Computed values

## non-crystalline Ga-Zn oxide of metal composition Ga:Zn = 1:5, O atom (neighbours Ga at 1.82 Å (which has 4 O), Zn at 1.95 Å (3 O), Zn at 1.99 Å (4 O); 2.47 Å from the defect) at an O vacancy (charge +1; the missing O was bonded to 1 Ga and 3 Zn; nearest metals Zn at 1.4 Å, Zn at 2.1 Å, Zn at 2.2 Å, Ga at 2.3 Å and Zn at 3.4 Å)
r2SCAN results
remark: a learned potential made the glass; this form is never the stable one in HSE06
s-projected atomic spin population (PAW sphere): 0.003 electrons
spin-up minus spin-down p occupancy of the atom's PAW sphere: 0.036 electrons

## amorphous In-Ga-Zn-O (In:Ga:Zn = 2:1:1), O atom (neighbours Ga at 1.88 Å (which has 3 O), In at 2.15 Å (6 O), In at 2.16 Å (5 O); 2.87 Å from the defect) at an O vacancy (charge +1; the missing O was bonded to 1 In and 2 Ga; nearest metals Ga at 1.8 Å, In at 2.0 Å, Ga at 2.2 Å, Zn at 3.4 Å and In at 3.6 Å)
LAK on r2SCAN geometries results
remark: a learned potential made the glass; this form is never the stable one in HSE06
s-projected atomic spin population (PAW sphere): 0.006 electrons
spin-up minus spin-down p occupancy of the atom's PAW sphere: 0.044 electrons

## amorphous In-Ga-Zn oxide (In:Ga:Zn = 1:2:1), In atom (neighbours O at 2.03, 2.10, 2.13, 2.23 and 2.31 Å; nearest metal Ga at 2.86 Å; 4.9 Å from the defect) at an O vacancy holding one H (charge 0; as H on metal; the missing O was bonded to 1 In and 2 Ga; nearest metals Ga at 1.9 Å, In at 2.1 Å, Ga at 2.6 Å, Zn at 2.7 Å and In at 3.3 Å)
LAK on r2SCAN geometries results
remark: a learned potential made the glass; this form is never the stable one in HSE06
s-projected atomic spin population (PAW sphere): 0.002 electrons
spin-up minus spin-down p occupancy of the atom's PAW sphere: 0.003 electrons
d spin density integrated over the atom's PAW sphere: 0.001 electrons

## amorphous In-Ga-Zn-O (In:Ga:Zn = 1:1:2), O atom (neighbours Zn at 1.98 Å (which has 4 O), Zn at 1.99 Å (4 O), In at 2.10 Å (5 O), In at 2.38 Å (6 O); 2.43 Å from the defect) at an O vacancy (charge +1; the missing O was bonded to 1 In and 2 Zn; nearest metals Zn at 1.7 Å, Zn at 2.2 Å, In at 2.2 Å, Zn at 2.8 Å and In at 3.2 Å)
r2SCAN results
remark: a learned potential made the glass; it may ionize in a larger cell; this form is never the stable one in HSE06
s-projected atomic spin population (PAW sphere): 0.004 electrons
spin-up minus spin-down p occupancy of the atom's PAW sphere: 0.035 electrons

## non-crystalline Ga-Zn oxide of metal composition Ga:Zn = 1:1, Zn atom (neighbours O at 1.98, 1.99 and 2.02 Å; H at 1.93 Å; nearest metal Ga at 2.92 Å; 1.77 Å from the defect) at an O vacancy holding one H (charge 0; as H on metal; the missing O was bonded to 2 Ga and 1 Zn; nearest metals Zn at 1.8 Å, Ga at 1.9 Å, Ga at 2.1 Å, Zn at 3.4 Å and Ga at 3.5 Å)
HSE06 on r2SCAN geometries results
remark: a learned potential made the glass; this form is never the stable one in HSE06
s-projected atomic spin population (PAW sphere): 0.015 electrons
spin-up minus spin-down p occupancy of the atom's PAW sphere: 0.014 electrons
d spin density integrated over the atom's PAW sphere: 0.012 electrons

## a-InGaZnO$_4$ (low density, 5.24 g/cc), O atom (neighbours In at 2.11 Å (which has 4 O), In at 2.14 Å (4 O), In at 2.20 Å (5 O), In at 2.32 Å (6 O); 3.58 Å from the defect) at an O vacancy holding one H (charge 0; as H on metal; the missing O was bonded to 2 In and 1 Zn; nearest metals In at 1.8 Å, In at 1.9 Å, Zn at 2.2 Å, Zn at 2.5 Å and In at 3.5 Å)
LAK on r2SCAN geometries results
remark: a learned potential made the glass; this form is never the stable one in HSE06
s-projected atomic spin population (PAW sphere): 0.004 electrons
spin-up minus spin-down p occupancy of the atom's PAW sphere: 0.042 electrons

## amorphous In-Ga-Zn-O (In:Ga:Zn = 4:1:1), O atom (neighbours Ga at 1.93 Å (which has 4 O), In at 2.07 Å (4 O), In at 2.27 Å (6 O), In at 2.51 Å (6 O); 3.47 Å from the defect) at an O vacancy (charge +1; the missing O was bonded to 3 In and 2 Zn; nearest metals In at 2.4 Å, Zn at 2.4 Å, In at 2.5 Å, Zn at 2.5 Å and In at 2.6 Å)
LAK on r2SCAN geometries results
remark: a learned potential made the glass; it may ionize in a larger cell; this form is never the stable one in HSE06
s-projected atomic spin population (PAW sphere): 0.005 electrons
spin-up minus spin-down p occupancy of the atom's PAW sphere: 0.053 electrons

## non-crystalline In-Zn oxide of metal composition In:Zn = 1:1, Zn atom (neighbours O at 1.87, 1.93 and 2.12 Å; nearest metal In at 2.90 Å; 2.32 Å from the defect) at an O vacancy holding one H (charge 0; as H on metal; the missing O was bonded to 2 In and 2 Zn; nearest metals In at 2.0 Å, Zn at 2.1 Å, In at 2.2 Å, Zn at 2.3 Å and Zn at 3.0 Å)
LAK on r2SCAN geometries results
remark: a learned potential made the glass; it may ionize in a larger cell; this form is never the stable one in HSE06
s-projected atomic spin population (PAW sphere): 0.026 electrons
spin-up minus spin-down p occupancy of the atom's PAW sphere: 0.041 electrons
d spin density integrated over the atom's PAW sphere: 0.016 electrons

## Ga$_2$O$_3$ in the amorphous state, Ga atom (neighbours O at 1.84, 1.85 and 1.89 Å; nearest metal Ga at 3.17 Å; 3.75 Å from the defect) with the most spin in its sphere at an O vacancy holding two H (charge +1; as one H on metal and a hydroxyl; the missing O was bonded to 3 Ga; nearest metals Ga at 2.0 Å, Ga at 2.2 Å, Ga at 2.6 Å, Ga at 2.7 Å and Ga at 2.9 Å)
HSE06 on r2SCAN geometries results
remark: a learned potential made the glass; this form is never the stable one in HSE06
s-projected atomic spin population (PAW sphere): 0.150 electrons
spin-up minus spin-down p occupancy of the atom's PAW sphere: 0.134 electrons
d spin density integrated over the atom's PAW sphere: 0.006 electrons

## amorphous In-Ga oxide (In:Ga = 2:1), Ga atom (neighbours O at 1.84, 1.86, 1.88 and 2.19 Å; H at 2.05 Å; nearest metal Ga at 2.88 Å; 1.93 Å from the defect) at an O vacancy holding one H (charge 0; as H on metal; the missing O was bonded to 2 In and 2 Ga; nearest metals Ga at 1.9 Å, Ga at 2.1 Å, In at 2.2 Å, In at 2.6 Å and Ga at 3.4 Å)
r2SCAN results
remark: a learned potential made the glass; it may ionize in a larger cell; this form is never the stable one in HSE06
s-projected atomic spin population (PAW sphere): 0.019 electrons
spin-up minus spin-down p occupancy of the atom's PAW sphere: 0.021 electrons
d spin density integrated over the atom's PAW sphere: 0.009 electrons

## amorphous In-Ga-Zn-O (In:Ga:Zn = 1:3:6), In atom (neighbours O at 2.08, 2.15, 2.17, 2.17 and 2.25 Å; nearest metal Zn at 3.04 Å; 5.01 Å from the defect) at an O vacancy (charge +1; the missing O was bonded to 1 In and 2 Zn; nearest metals In at 2.0 Å, Zn at 2.5 Å, Zn at 2.9 Å, Zn at 2.9 Å and Zn at 3.0 Å)
r2SCAN results
remark: a learned potential made the glass; it may ionize in a larger cell; this form is never the stable one in HSE06
s-projected atomic spin population (PAW sphere): 0.009 electrons
spin-up minus spin-down p occupancy of the atom's PAW sphere: 0.005 electrons
d spin density integrated over the atom's PAW sphere: 0.002 electrons

## amorphous Ga-Zn oxide (Ga:Zn = 1:2), Zn atom (neighbours O at 1.92, 1.94, 2.03 and 2.14 Å; H at 1.83 Å; nearest metal Zn at 2.79 Å; 1.83 Å from the defect) at interstitial H (charge 0; as H on metal; nearest metals Zn at 1.7 Å, Zn at 1.8 Å, Zn at 1.9 Å, Zn at 2.8 Å and Zn at 3.5 Å)
r2SCAN results
remark: a learned potential made the glass; the structure isn't a minimum in HSE06; this form is never the stable one in HSE06
s-projected atomic spin population (PAW sphere): -0.002 electrons
spin-up minus spin-down p occupancy of the atom's PAW sphere: 0.002 electrons
d spin density integrated over the atom's PAW sphere: 0.033 electrons

## amorphous In-Ga-Zn-O (In:Ga:Zn = 5:1:3), In atom (neighbours O at 2.09, 2.13, 2.15, 2.24 and 2.25 Å; nearest metal Zn at 3.22 Å; 2.18 Å from the defect) at an O vacancy (charge +1; the missing O was bonded to 2 In and 2 Zn; nearest metals Zn at 1.7 Å, In at 2.1 Å, In at 2.2 Å, Zn at 2.9 Å and Zn at 3.4 Å)
LAK on r2SCAN geometries results
remark: a learned potential made the glass; the structure isn't a minimum in HSE06; it may ionize in a larger cell; this form is never the stable one in HSE06
s-projected atomic spin population (PAW sphere): 0.005 electrons
spin-up minus spin-down p occupancy of the atom's PAW sphere: 0.009 electrons
d spin density integrated over the atom's PAW sphere: 0.008 electrons

## amorphous In-Ga-Zn oxide (In:Ga:Zn = 2:1:2), In atom (neighbours O at 2.05, 2.13, 2.15, 2.17 and 2.23 Å; nearest metal Ga at 2.89 Å; 2.36 Å from the defect) at an O vacancy (charge +1; the missing O was bonded to 3 In and 1 Ga; nearest metals Ga at 1.8 Å, In at 2.4 Å, In at 2.4 Å, In at 2.5 Å and Ga at 3.6 Å)
LAK on r2SCAN geometries results
remark: a learned potential made the glass; this form is never the stable one in HSE06
s-projected atomic spin population (PAW sphere): 0.001 electrons
spin-up minus spin-down p occupancy of the atom's PAW sphere: -0.001 electrons
d spin density integrated over the atom's PAW sphere: 0.003 electrons

## amorphous In-Ga-Zn-O (In:Ga:Zn = 5:1:6), Zn atom (neighbours O at 1.88, 1.93, 1.98 and 2.07 Å; nearest metal Zn at 2.74 Å; 4.34 Å from the defect) at interstitial H (charge 0; as H on metal; nearest metals Zn at 1.7 Å, Zn at 2.0 Å, Zn at 2.5 Å, In at 2.6 Å and Zn at 3.0 Å)
HSE06 on r2SCAN geometries results
remark: a learned potential made the glass; the structure isn't a minimum in HSE06; this form is never the stable one in HSE06
s-projected atomic spin population (PAW sphere): -0.002 electrons
spin-up minus spin-down p occupancy of the atom's PAW sphere: 0.004 electrons
d spin density integrated over the atom's PAW sphere: 0.012 electrons

## amorphous In-Ga oxide (In:Ga = 1:5), Ga atom (neighbours O at 1.81, 1.86, 1.87 and 1.89 Å; nearest metal Ga at 2.89 Å; 4.01 Å from the defect) at an O vacancy (charge +1; the missing O was bonded to 3 Ga; nearest metals Ga at 1.2 Å, Ga at 1.8 Å, Ga at 3.3 Å, Ga at 3.6 Å and Ga at 3.6 Å)
HSE06 on r2SCAN geometries results
remark: a learned potential made the glass; this form is never the stable one in HSE06
s-projected atomic spin population (PAW sphere): 0.020 electrons
spin-up minus spin-down p occupancy of the atom's PAW sphere: 0.018 electrons
d spin density integrated over the atom's PAW sphere: 0.002 electrons